## monoclinic Pb2LiO2Br [Cm, #8]
r2SCAN+rVV10 results
magnetization M: 0.00 μ_B/atom

## rhombohedral lithium strontium arsenide Li4SrAs2 [R-3m, #166]
HSE06 results
magnetization M: 0.00 μ_B/atom

## monoclinic molybdenum arsenide MoAs2 [C2/m, #12]
PBE results
magnetization M: 0.00 μ_B/atom

## cubic Na-Li-Bi compound NaLi2Bi [Fm-3m, #225]
r2SCAN+rVV10 results
magnetization M: 0.00 μ_B/atom

## tetragonal Li3PS4 [I-42m, #121]
r2SCANh results
magnetization M: 0.00 μ_B/atom

## SiO2 [C2/c]
PBE results
magnetization M: 0.00 μ_B/atom

## tetragonal titanium tantalum vanadium carbide TiTa2VC4 [I4/mmm, #139]
r2SCAN results
magnetization M: 0.00 μ_B/atom

## monoclinic barium copper scandium sulfide BaCuScS3 [P21/m, #11]
HSEsol results
magnetization M: 0.00 μ_B/atom

## monoclinic OsCsTeO6 [P2/c, #13]
r2SCAN+rVV10 results
magnetization M: 0.00 μ_B/atom

## hexagonal Zr-Co-Al compound Zr2CoAl3 [P63/mmc, #194]
r2SCAN results
magnetization M: 0.43 μ_B/atom

## LaFe2Ni3 [Cmmm]
r2SCAN results
magnetization M: 1.07 μ_B/atom

## tetragonal thallium silver manganese telluride TlAgMn2Te4 [I-4, #82]
r2SCAN+rVV10 results
magnetization M: 0.00 μ_B/atom